LAK on r2SCAN geometries predicts that an O atom (bonded to 1 In, 1 Ga and 1 Zn; 2.82 Å from the defect) at an O vacancy with one H 3.4 Å away (charge -1; as H on metal; the missing O was bonded to 2 In, 1 Ga and 1 Zn; the metals nearest to the vacant site are In at 1.9 Å, In at 1.9 Å, In at 2.5 Å, Zn at 2.5 Å and Ga at 3.3 Å) in amorphous In-Ga-Zn oxide (In:Ga:Zn = 3:1:1) (remark: such values missed their lab check; a learned potential made the glass; metals trap two of the electrons, and in HSE06 such forms are almost never as stable as charge +1) has a nuclear quadrupole coupling constant C_Q of ¹⁷O of 3.85 MHz.
DFT (r2SCAN) gives an O atom (bonded to 3 In; 2.42 Å from the defect) at two interstitial H from a split H2 (charge 0; as one H on metal and a hydroxyl; the metals nearest to either H are Zn at 1.9 Å, In at 1.9 Å, Ga at 2.4 Å, In at 2.5 Å and Zn at 3.2 Å) in a-InGaZnO4 (low density, 4.75 g/cc) (remark: such values missed their lab check; a learned potential made the glass) a nuclear quadrupole coupling constant C_Q of ¹⁷O of 5.69 MHz and an electric-field-gradient (EFG) asymmetry η of 0.69.
HSE06 on r2SCAN geometries gives an O atom (bonded to 1 In and 2 Ga at 1.82 to 2.11 Å) in In-Ga-O in the amorphous phase (In:Ga at. ratio 1:2) (pristine, quenched model 7) (remark: such values missed their lab check; a learned potential made the glass) a nuclear quadrupole coupling constant C_Q of ¹⁷O of 6.24 MHz.
LAK on r2SCAN geometries predicts that an O atom (bonded to 3 In and 1 Ga; 3.10 Å from the defect) at interstitial H (charge -1; as a hydroxyl; nearest metals Ga at 2.4 Å, In at 2.5 Å, In at 2.7 Å, In at 2.9 Å and In at 3.0 Å) in In-Ga-O in the amorphous phase (In:Ga at. ratio 2:1) (remark: such values missed their lab check; a learned potential made the glass; the structure isn't a minimum in HSE06; it may ionize in a larger cell; metals trap two of the electrons, and in HSE06 such forms are almost never as stable as charge +1) has a nuclear quadrupole coupling constant C_Q of ¹⁷O of -1.91 MHz.
DFT (r2SCAN) predicts that an O atom (bonded to 3 In and 1 Ga; 3.99 Å from the defect) at interstitial H (charge +1; as a hydroxyl; nearest metals Ga at 2.3 Å, Zn at 2.5 Å, Ga at 2.7 Å, In at 2.7 Å and Ga at 3.0 Å) in amorphous In-Ga-Zn-O (In:Ga:Zn = 3:2:1) (remark: such values missed their lab check; a learned potential made the glass) has a nuclear quadrupole coupling constant C_Q of ¹⁷O of 2.93 MHz and an electric-field-gradient (EFG) asymmetry η of 0.83.
LAK on r2SCAN geometries predicts that an O atom (bonded to 3 In and 1 Ga; 2.34 Å from the defect) at an O vacancy (charge +2; the missing O was bonded to 3 In and 1 Ga; nearest metals In at 2.1 Å, In at 2.2 Å, In at 2.6 Å, Ga at 2.6 Å and In at 3.6 Å) in amorphous In-Ga oxide (In:Ga = 3:1) (remark: such values missed their lab check; a learned potential made the glass) has a nuclear quadrupole coupling constant C_Q of ¹⁷O of 3.33 MHz.
LAK on r2SCAN geometries gives an O atom (bonded to 1 Ga and 3 Zn; 3.77 Å from the defect) at interstitial H (charge -1; as a hydroxyl; nearest metals Ga at 2.4 Å, Zn at 2.5 Å, Zn at 2.5 Å, Ga at 2.8 Å and Ga at 3.0 Å) in Ga-Zn-O in the amorphous phase (Ga:Zn at. ratio 1:1) (remark: such values missed their lab check; a learned potential made the glass; metals trap two of the electrons) a nuclear quadrupole coupling constant C_Q of ¹⁷O of -1.64 MHz.
DFT (r2SCAN) predicts that an O atom (bonded to 3 In; 3.43 Å from the defect) at an O vacancy holding one H (charge +1; as H on metal; the missing O was bonded to 3 In; nearest metals In at 2.1 Å, In at 2.3 Å, In at 2.4 Å, Zn at 3.1 Å and In at 3.8 Å) in In-Zn-O in the amorphous phase (In:Zn at. ratio 5:1) (remark: such values missed their lab check; a learned potential made the glass) has a nuclear quadrupole coupling constant C_Q of ¹⁷O of 4.29 MHz and an electric-field-gradient (EFG) asymmetry η of 0.43.
HSE06 on r2SCAN geometries predicts that an O atom (bonded to 4 In; 3.78 Å from the defect) at an O vacancy holding one H (charge -1; as H on metal; the missing O was bonded to 1 In and 2 Zn; nearest metals Zn at 1.2 Å, In at 1.8 Å, Zn at 2.0 Å, Zn at 3.2 Å and Zn at 3.3 Å) in amorphous In-Ga-Zn-O (In:Ga:Zn = 2:1:3) (remark: such values missed their lab check; a learned potential made the glass; it may ionize in a larger cell; metals trap two of the electrons, and in HSE06 such forms are almost never as stable as charge +1) has a nuclear quadrupole coupling constant C_Q of ¹⁷O of -3.46 MHz.
HSE06 on r2SCAN geometries gives an O atom (bonded to 2 In and 2 Zn at 1.95 to 2.14 Å) in amorphous In-Zn oxide (In:Zn = 2:1) (defect-free, quenched sample 8) (remark: such values missed their lab check; a learned potential made the glass) a nuclear quadrupole coupling constant C_Q of ¹⁷O of 1.45 MHz.
DFT (r2SCAN) gives an O atom (bonded to 1 Ga and 3 Zn; 3.16 Å from the defect) at an O vacancy holding one H (charge -1; as H on metal; the missing O was bonded to 2 In and 2 Zn; nearest metals Zn at 1.7 Å, Zn at 2.0 Å, In at 2.3 Å, In at 2.4 Å and Ga at 3.5 Å) in amorphous In-Ga-Zn-O (In:Ga:Zn = 5:1:3) (remark: such values missed their lab check; a learned potential made the glass; it may ionize in a larger cell; metals trap two of the electrons, and in HSE06 such forms are almost never as stable as charge +1) a nuclear quadrupole coupling constant C_Q of ¹⁷O of 3.40 MHz and an electric-field-gradient (EFG) asymmetry η of 0.52.
HSE06 on r2SCAN geometries predicts that an O atom (bonded to 1 In and 3 Zn; 2.39 Å from the defect) at an O vacancy holding one H (charge -1; as H on metal; the missing O was bonded to 2 In and 2 Zn; nearest metals In at 1.9 Å, Zn at 2.1 Å, Zn at 2.1 Å, In at 2.2 Å and Zn at 3.5 Å) in amorphous In-Zn oxide (In:Zn = 1:2) (remark: such values missed their lab check; a learned potential made the glass; it may ionize in a larger cell; metals trap two of the electrons, and in HSE06 such forms are almost never as stable as charge +1) has a nuclear quadrupole coupling constant C_Q of ¹⁷O of -2.38 MHz.
DFT (r2SCAN) gives an O atom (bonded to 1 In and 2 Ga at 1.83 to 2.12 Å) in amorphous In-Ga-Zn-O (In:Ga:Zn = 2:3:1) (pristine, quenched model 3) (remark: such values missed their lab check; a learned potential made the glass) a nuclear quadrupole coupling constant C_Q of ¹⁷O of 5.75 MHz and an electric-field-gradient (EFG) asymmetry η of 0.48.
LAK on r2SCAN geometries predicts that an O atom (bonded to 3 In and 1 Ga; to 3 In without the defect; 2.64 Å from the defect) at an O vacancy holding one H (charge -1; as H on metal; the missing O was bonded to 3 In and 1 Ga; nearest metals In at 2.2 Å, In at 2.6 Å, Ga at 2.7 Å, In at 2.8 Å and In at 3.3 Å) in amorphous In-Ga-Zn-O (In:Ga:Zn = 5:1:6) (remark: such values missed their lab check; a learned potential made the glass; it may ionize in a larger cell; metals trap two of the electrons, and in HSE06 such forms are almost never as stable as charge +1) has a nuclear quadrupole coupling constant C_Q of ¹⁷O of 2.45 MHz.
LAK on r2SCAN geometries predicts that an O atom (bonded to 2 In and 2 Zn; 3.97 Å from the defect) at interstitial H (charge +1; as a hydroxyl; nearest metals In at 2.6 Å, In at 2.7 Å, In at 2.8 Å, Zn at 3.0 Å and In at 3.1 Å) in In-Zn-O in the amorphous phase (In:Zn at. ratio 1:1) (remark: such values missed their lab check; a learned potential made the glass) has a nuclear quadrupole coupling constant C_Q of ¹⁷O of 2.91 MHz.
HSE06 on r2SCAN geometries predicts that an O atom (neighbours Ga at 1.86 Å (which has 4 O), Zn at 1.99 Å (4 O), Zn at 2.02 Å (3 O), Zn at 2.03 Å (5 O); 2.54 Å from the defect) at an O vacancy holding one H (charge +1; as H on metal; the missing O was bonded to 1 In, 1 Ga and 2 Zn; nearest metals Zn at 1.9 Å, Zn at 2.0 Å, Ga at 2.4 Å, In at 2.4 Å and Zn at 2.9 Å) in amorphous In-Ga-Zn-O (In:Ga:Zn = 1:3:6) (remark: such values missed their lab check; a learned potential made the glass) has a nuclear quadrupole coupling constant C_Q of ¹⁷O of -1.92 MHz and an electric-field-gradient (EFG) asymmetry η of 0.85.
DFT (r2SCAN) gives an O atom (bonded to 3 Ga at 1.84 to 1.93 Å) in amorphous In-Ga-Zn oxide (In:Ga:Zn = 1:4:1) (defect-free, quenched sample 8) (remark: such values missed their lab check; a learned potential made the glass) a nuclear quadrupole coupling constant C_Q of ¹⁷O of 5.77 MHz and an electric-field-gradient (EFG) asymmetry η of 0.43.
HSE06 on r2SCAN geometries gives an O atom (bonded to 4 In; 3.15 Å from the defect) at interstitial H (charge -1; as a hydroxyl; nearest metals In at 2.6 Å, In at 2.6 Å, In at 2.7 Å, In at 2.8 Å and In at 3.1 Å) in amorphous In-Ga-Zn-O (In:Ga:Zn = 10:1:1) (remark: such values missed their lab check; a learned potential made the glass; it may ionize in a larger cell; metals trap two of the electrons, and in HSE06 such forms are almost never as stable as charge +1) a nuclear quadrupole coupling constant C_Q of ¹⁷O of 3.30 MHz.
HSE06 on r2SCAN geometries predicts that an O atom (bonded to 2 In and 1 Ga at 1.91 to 2.12 Å) (the lower in coupling of 2 such) in In-Ga-O in the amorphous phase (In:Ga at. ratio 1:1) (pristine, quenched model 8) (remark: such values missed their lab check; a learned potential made the glass) has a nuclear quadrupole coupling constant C_Q of ¹⁷O of 4.08 MHz.
LAK on r2SCAN geometries predicts that an O atom (bonded to 1 In and 2 Ga; 2.88 Å from the defect) at an O vacancy (charge +2; the missing O was bonded to 3 Ga; nearest metals Ga at 2.1 Å, Ga at 2.3 Å, Ga at 2.7 Å, Ga at 2.7 Å and Ga at 3.8 Å) in In-Ga-O in the amorphous phase (In:Ga at. ratio 1:5) (remark: such values missed their lab check; a learned potential made the glass) has a nuclear quadrupole coupling constant C_Q of ¹⁷O of -3.53 MHz.
LAK on r2SCAN geometries gives an O atom (bonded to 3 In and 1 Zn; 2.88 Å from the defect) at an O vacancy holding one H (charge -1; as H on metal; the missing O was bonded to 3 In and 1 Ga; nearest metals Ga at 1.8 Å, In at 2.2 Å, In at 2.4 Å, In at 2.5 Å and Ga at 3.4 Å) in amorphous In-Ga-Zn-O (In:Ga:Zn = 2:1:2) (remark: such values missed their lab check; a learned potential made the glass; it may ionize in a larger cell; metals trap two of the electrons, and in HSE06 such forms are almost never as stable as charge +1) a nuclear quadrupole coupling constant C_Q of ¹⁷O of 3.07 MHz.
DFT (r2SCAN) gives an O atom (bonded to 3 Ga; 2.91 Å from the defect) at an O vacancy holding two H (charge +2; as one H on metal and a hydroxyl; the missing O was bonded to 3 Ga; nearest metals Ga at 1.7 Å, Ga at 2.1 Å, Ga at 2.9 Å, Ga at 3.3 Å and Ga at 3.4 Å) in amorphous Ga2O3 (a-Ga2O3) (remark: such values missed their lab check; a learned potential made the glass) a nuclear quadrupole coupling constant C_Q of ¹⁷O of 6.24 MHz and an electric-field-gradient (EFG) asymmetry η of 0.30.
DFT (r2SCAN) predicts that an O atom (bonded to 2 Ga and 1 Zn at 1.86 to 1.92 Å) in Ga-Zn-O in the amorphous phase (Ga:Zn at. ratio 1:5) (pristine, quenched model 7) (remark: such values missed their lab check; a learned potential made the glass) has a nuclear quadrupole coupling constant C_Q of ¹⁷O of 6.15 MHz and an electric-field-gradient (EFG) asymmetry η of 0.58.
HSE06 on r2SCAN geometries predicts that an O atom (bonded to 3 Ga; 3.30 Å from the defect) at an O vacancy (charge +2; the missing O was bonded to 2 Ga and 2 Zn; nearest metals Ga at 2.1 Å, Ga at 2.3 Å, Zn at 2.4 Å, Zn at 2.7 Å and Ga at 3.6 Å) in amorphous Ga-Zn oxide (Ga:Zn = 2:1) (remark: such values missed their lab check; a learned potential made the glass) has a nuclear quadrupole coupling constant C_Q of ¹⁷O of 5.56 MHz.